Simulation summary

We ran PBE+D3 on monoclinic InGa$_3$Al$_2$As$_6$ (space group Pm) and found that its CBM effective mass is 0.05 m0.
When beta-cadmium indium selenide (space group I$\bar{4}$) is calculated with r²SCAN, the CBM effective mass is 0.15 m0. In the lab, CdIn2Se4 (α, P-42m) shows an electron mass of 0.15 m_e (300 K, thermoelectric power).
We ran LDA on trigonal Cd$_3$MgZn$_2$S$_4$Se$_2$ (space group P3m1) and found that its CBM effective mass is 0.12 m0.
We ran rVV10 on monoclinic Ge4STeSe2 (space group Pm) and found that its CBM effective mass is 0.24 m0.
We ran rev-vdW-DF2 on an ultrathin sheet of tetragonal germanium(II) oxide (space group P4/nmm) (3L) and found that its CBM effective mass is 0.37 m0.
We ran PW91 on monoclinic LiPSe$_2$ (space group Cc) and found that its CBM effective mass is 0.39 m0.
When SnSi4GeC6 (space group Cm) is calculated with r²SCAN, the CBM effective mass is 0.31 m0.
When rhombohedral boron trioxide (space group R$\bar{3}$c) is calculated with r²SCAN+rVV10, the CBM effective mass is 0.68 m0.